According to harmonic transition-state theory on r²SCAN+rVV10//rev-vdW-DF2, the reaction Rh(acac)(cod)* + O* → Rh(acac)* + cyclo[CH(O)CH2CH2CHCHCH2CH2CH]* on Rh(111) precovered with 5.1 O per nm² (1.57 nm² cell, acac: acetylacetonate, cod: 1,5-cyclooctadiene) (remark: the same calculation in rev-vdW-DF2 missed its lab check on clean surfaces' barriers; the barrier may be far too high, as the path may not begin at the reactant's lowest pose; the path may rise further; only an estimate, as no saddle converged; the slab's lower magnetic state isn't used; may be too fast, as any rise to the separated fragments isn't counted) has a log10 of the forward rate constant in s⁻¹ at 200 °C, per site at unit coverages of -21.1, a log10 of the forward rate constant in s⁻¹ at 300 °C, per site at unit coverages of -15.1 and a log10 of the forward rate constant in s⁻¹ at 400 °C, per site at unit coverages of -11.0. According to harmonic transition-state theory on r²SCAN+rVV10//rev-vdW-DF2, the reaction Ni(Me-amd)2* → Ni(Me-amd)* + Me-amd* on Ni/Si-terminated NiSi(111) precovered with 7.8 Ni per nm² (1.54 nm² cell, Me-amd: N,N'-dimethylacetamidinate) (remark: the same calculation in rev-vdW-DF2 missed its lab check on clean surfaces' barriers; the surface itself rearranges; the saddle has no imaginary mode on a rigid slab; may be too fast, as any rise to the separated fragments isn't counted) has a log₁₀ of the forward rate constant kf (s⁻¹) at 200 °C of 7.5, a log₁₀ of the forward rate constant kf (s⁻¹) at 300 °C of 8.3 and a log₁₀ of the forward rate constant kf (s⁻¹) at 400 °C of 8.8. At the harmonic transition-state theory on r²SCAN+rVV10//rev-vdW-DF2 level, the reaction BH2OC(CH3)(CHC(CH3)(O))* → acac* + BH2* on Ru(0001) (acac: acetylacetonate) (remark: the same calculation in rev-vdW-DF2 missed its lab check on barriers; a lower, chelated state may have been missed) shows a log₁₀ of the forward rate constant kf (s⁻¹) at 200 °C of 1.7, a log₁₀ of the forward rate constant kf (s⁻¹) at 300 °C of 3.8 and a log₁₀ of the forward rate constant kf (s⁻¹) at 400 °C of 5.2. At the harmonic transition-state theory on optB88-vdW//rev-vdW-DF2 level, the reaction Zr(CH3CH(CH2)CH3)Br3* → Zr(CH3C(CH2)CH3)Br3* + H* on Al-terminated D023-ZrAl3(110) (remark: the same calculation in rev-vdW-DF2 missed its lab check on barriers; the barrier may be too low, as DFT didn't follow the whole path) shows a log₁₀ of the forward rate constant kf (s⁻¹) at 200 °C of 8.3, a log₁₀ of the forward rate constant kf (s⁻¹) at 300 °C of 9.1, a log₁₀ of the forward rate constant kf (s⁻¹) at 400 °C of 9.7 and a log10 of the reverse reaction rate per site in s⁻¹ at unit coverages and 300 °C of 8.4. According to harmonic transition-state theory on r²SCAN+rVV10//rev-vdW-DF2, the reaction Hf(NH3)Cp2Cl* → HfCp2Cl* + NH3* on Hf/N-terminated HfN(100) (remark: the same calculation in rev-vdW-DF2 missed its lab check on barriers) has a log₁₀ of the forward rate constant kf (s⁻¹) at 200 °C of 8.0, a log₁₀ of the forward rate constant kf (s⁻¹) at 300 °C of 9.0, a log₁₀ of the forward rate constant kf (s⁻¹) at 400 °C of 9.7 and a log10 of the reverse reaction rate per site in s⁻¹ at unit coverages and 300 °C of -6.7. According to harmonic transition-state theory on optB88-vdW//rev-vdW-DF2, the reaction RuCp2* → Ru(Cp)* + (Cp)* on Al-terminated RuAl(100) precovered with 6.2 CH3 per nm² (slab cell with a surface area of 1.61 nm²) (remark: the same calculation in rev-vdW-DF2 missed its lab check on clean surfaces' barriers; the saddle has no imaginary mode on a rigid slab; a lower path may have been missed; DFT didn't follow the whole path; may be too fast, as any rise to the separated fragments isn't counted) has a log₁₀ of the forward rate constant kf (s⁻¹) at 200 °C of -10.1, a log₁₀ of the forward rate constant kf (s⁻¹) at 300 °C of -6.1, a log₁₀ of the forward rate constant kf (s⁻¹) at 400 °C of -3.4 and a log₁₀ of the reaction probability per gas-surface collision at 300 °C, without blocking by the layer of -16.2. At the harmonic transition-state theory on optB88-vdW//rev-vdW-DF2 level, the bond scission of adsorbed CHC(C)OH that gives CHC(C)O* and H* on iridium (100) (remark: the same calculation in rev-vdW-DF2 missed its lab check on barriers) shows a log₁₀ of the forward rate constant kf (s⁻¹) at 200 °C of 0.4, a log₁₀ of the forward rate constant kf (s⁻¹) at 300 °C of 2.6, a log₁₀ of the forward rate constant kf (s⁻¹) at 400 °C of 4.1 and a log10 of the reverse reaction rate per site in s⁻¹ at unit coverages and 300 °C of 0.4. According to harmonic transition-state theory on r²SCAN+rVV10//rev-vdW-DF2, the reaction Cu(hfac)(vtms)* → Cu(vtms)* + hfac* on Al-terminated θ-CuAl2(001) precovered with 1.6 hfac per nm² (1.83 nm² cell, hfac: hexafluoroacetylacetonate, vtms: vinyltrimethylsilane, SiC5H12) (remark: the same calculation in rev-vdW-DF2 missed its lab check on clean surfaces' barriers; the surface itself rearranges; the layer rearranges into a higher form than its reference, and a lower one may exist; may be too fast, as any rise to the separated fragments isn't counted) has a log₁₀ of the forward rate constant kf (s⁻¹) at 200 °C of 1.4, a log₁₀ of the forward rate constant kf (s⁻¹) at 300 °C of 3.5 and a log₁₀ of the forward rate constant kf (s⁻¹) at 400 °C of 4.9.